Calculations on the reaction OH* + Hhfac → hfac* + H2O (Hhfac = hexafluoroacetylacetone (enol)) on amorphous SiO2 with 4.1 OH per 100 Å² of surface (10 Pa gas pressure, 1.45 nm² cell) with transition-state theory on r²SCAN+rVV10 (remark: this method missed its lab check on sticking probabilities; one patch of a glass that a learned potential made; the slab has a lower form) yield an Arrhenius activation energy of the reaction from the adsorbed state at 250 °C of 1.05 eV, a log10 of the prefactor of the reaction from the adsorbed state in s⁻¹ at 250 °C of 10.7, a log10 of the rate constant from the adsorbed state in s⁻¹ at 250 °C of 0.6, a log10(k_rev/s⁻¹) at 250 °C of 4.8 and a log10 of the probability of reaction per gas-surface collision at 250 °C of -9.9.
With transition-state theory on ωB97M-V//r²SCAN+rVV10, we obtain for the reaction N-H* + Ru(tmm)(CO)3 → N-Ru(CO)3(tmm·H)* (Ru(tmm)(CO)3 = tricarbonyl(trimethylenemethane)ruthenium) at a full inhibitor layer of HCOOH (bound by HCOOH + NH2* → CHO2* + NH3; 4.3 per nm²) on a-Si3N4 with 4.3 NH2/nm² and 4.3 NH/nm² (10 Pa gas pressure, 1.16 nm² cell) (remark: not checked against measurements; from a constrained structure, not a true saddle; its edge-sharing tetrahedra may be unusually reactive; one patch of a glass that a learned potential made; the slab has a lower form; the true top may be higher; with estimated vibrations) an Arrhenius activation energy of the reaction from the adsorbed state at 250 °C of 1.56 eV, a log10 of the rate constant from the adsorbed state in s⁻¹ at 250 °C of -1.8, a log10(k_rev/s⁻¹) at 250 °C of 1.2 and a lg(rf / s⁻¹) per site, reverse reaction excluded, T = 250 °C of -9.8.
With transition-state theory on rev-vdW-DF2//r²SCAN+rVV10, we obtain for the reaction Ta(NMe2)5 → C10H29N5Ta* + H* (by C-H scission; Ta(NMe2)5 = pentakis(dimethylamido)tantalum) at a full inhibitor layer of bis(dimethylamino)dimethylsilane (bound by SiMe2(NMe2)2 → SiC6H17N2* + ½ H2; 1.9 per nm²) on bare Ru(0001) (1.57 nm² cell, gas at 10 Pa) (remark: not checked against measurements; an unconfirmed saddle; the inhibitors move aside, over an unknown barrier; with estimated vibrations) an Arrhenius activation energy of the reaction from the adsorbed state at 250 °C of 1.62 eV, a log10 of the rate constant from the adsorbed state in s⁻¹ at 250 °C of -6.0 and a log10 of the probability of reaction per gas-surface collision at 250 °C of -20.9.
Calculations on the reaction Mo(PhEt)2 → C16H19Mo* + H* (by C-H scission; Mo(PhEt)2 = bis(ethylbenzene)molybdenum) at a full inhibitor layer of butanal (bound by butanal → C4H7O* + ½ H2; 4.0 per nm²), less one molecule per cell, on clean W(110) surface (10 Pa gas pressure, 1.48 nm² cell) with transition-state theory on rev-vdW-DF2//r²SCAN+rVV10 (remark: not checked against measurements; with estimated vibrations) yield an Arrhenius activation energy of the reaction from the adsorbed state at 250 °C of 0.32 eV, a log10 of the rate constant from the adsorbed state in s⁻¹ at 250 °C of 8.5, a log10(k_rev/s⁻¹) at 250 °C of 4.5 and a log10 of the probability of reaction per gas-surface collision at 250 °C of -2.6.